cubic HfInPt₂ (space group Fm3̄m) | DFT (PBEsol) | bulk modulus B: 188 GPa
trigonal barium tetragermanate (space group P321) | DFT (r2SCAN) | bulk modulus B: 99 GPa
rhombohedral Nb₃OsW (space group R3̄m) | DFT (r2SCAN) | bulk modulus B: 248 GPa
triclinic BH₂O₅P (space group P1) | r2SCAN+D4 | bulk modulus B: 35 GPa
tetragonal O₆SnTi₂ (space group I4₁/amd) | r2SCAN+U | bulk modulus B: 189 GPa
Ca3Ag2Al7 (space group R-3m) | DFT (r2SCAN) | bulk modulus B: 69 GPa
monoclinic GaMo₆N₂Ni₃ (space group C2) | DFT (r2SCAN) | bulk modulus B: 279 GPa
triclinic Al₆CrO₂₄SiV₄ (space group P1) | DFT (r2SCAN) | bulk modulus B: 110 GPa
tetragonal GePt₃Sn₅ (space group I4̄m2) | DFT (r2SCAN) | bulk modulus B: 110 GPa
orthorhombic IPaS₂ (space group Cmcm) | r2SCAN+rVV10 | bulk modulus B: 37 GPa
cubic Co₃CuGa₄ (space group Im3̄m) | r2SCAN+D3 | bulk modulus B: 173 GPa
triclinic AgO₄W (space group P1̄) | r2SCAN+U | bulk modulus B: 98 GPa